Simulation summary

formula  symmetry  system  method  result
SrCa₂Ga₂  I4/mmm  Ta_Sr, 1 in 5  DFT (PBEsol)  near-Fermi-level density of states (DOS, window half-width ≈ 0.4 eV) 0.754 states/eV per atom
RhPt4Cu7  P-3m1  -  rSCAN  near-Fermi-level density of states (DOS, window half-width ≈ 0.4 eV) 0.531 states/eV per atom
SrAgIn₂  Cmcm  -  EV93  near-Fermi-level density of states (DOS, window half-width ≈ 0.4 eV) 0.390 states/eV per atom
Rh₆CoNiAl₈  I4/mmm  -  DFT-LDA  near-Fermi-level density of states (DOS, window half-width ≈ 0.4 eV) 0.383 states/eV per atom
Mn2FePdNi8  Amm2  neutral Ni vacancy (site 4 of 5), 24-atom cell  DFT (PBEsol)  near-Fermi-level density of states (DOS, window half-width ≈ 0.4 eV) 1.022 states/eV per atom; spin polarization near the Fermi level -4.99 %; net μ_spin per cell 28.27 Bohr magnetons; largest atomic spin magnetic moment 3.317 Bohr magnetons
Hf4AuZnC2  P-6m2  -  DFT (PBEsol)  near-Fermi-level density of states (DOS, window half-width ≈ 0.4 eV) 0.607 states/eV per atom
In₃Ga₂Te₅  C2/m  -  r2SCAN meta-GGA  near-Fermi-level density of states (DOS, window half-width ≈ 0.4 eV) 0.400 states/eV per atom
NbWS2Te2  -  sheet  HSE06 hybrid DFT  near-Fermi-level density of states (DOS, window half-width ≈ 0.4 eV) 0.407 states/eV per atom